Simulation summary

compound & space group & system & method & remark & result \\
\hline
HfZrO4 & Pc & N on O's site next to Ta on Hf's site, polar orthorhombic phase, Hf and Zr in alternate (001) planes, charge -2, on the O site with 2 Hf at 2.13 to 2.25 Å and 2 Zr at 2.13 to 2.26 Å & r2SCAN & such values missed their lab check, which had only other elements & Zr 3d binding energy shift relative to defect-free bulk in the initial-state approximation (single atom 4.2 Å from the defect centre) -0.46 eV \\
bixbyite In2O3 & Ia-3 & W on In's site next to interstitial O, charge +1, C1 symmetry, local vibrational mode: the 5th highest of 5, mostly of atoms other than the defect's O & r2SCAN & may lie within the host's longitudinal optical band & mode kinetic energy fraction on O at 2.51 Å from the defect's O 0.23; kinetic energy distribution (KED) fraction for one oxygen atom in the vicinity of the defect 0.19; KE(defect O)/KE(mode) 0.08; mode kinetic energy fraction on O at 2.31 Å from the defect's O 0.07; mode kinetic energy fraction on O at 2.59 Å from the defect's O 0.02 \\
wurtzite BeO & - & Ga at the Be position, net charge -1 per defect, number density 1 x 10^20/cm^3, scattering by free charge carriers excluded & HSE06 (partly with r2SCAN force constants) + T-matrix and Boltzmann transport & the same calculation in r2SCAN missed its lab check on dopants that give free carriers & avg. phonon-defect scattering rate (ΔM only, f = 3 THz) 3.6 ns⁻¹; avg. phonon-defect scattering rate (ΔM only, f = 4 THz) 21 ns⁻¹; avg. phonon-defect scattering rate (ΔM only, f = 6 THz) 380 ns⁻¹; avg. phonon-defect scattering rate (ΔM only, f = 8 THz) 110 ns⁻¹; avg. phonon-defect scattering rate (ΔM only, f = 12 THz) 51 ns⁻¹; avg. phonon-defect scattering rate (ΔM only, f = 16 THz) 73 ns⁻¹ \\
amorphous Ga-Zn oxide (Ga:Zn = 1:1) & - & Ga atom (bonded to 4 O; 3.88 Å from the defect) at an O vacancy (charge 0; the missing O was bonded to 1 Ga and 2 Zn; nearest metals Zn at 1.4 Å, Ga at 1.7 Å, Zn at 1.9 Å, Ga at 3.1 Å and Ga at 3.4 Å) & HSE06 on r2SCAN geometries & such values missed their lab check; a learned potential made the glass & C_Q(⁷¹Ga) 14.4 MHz \\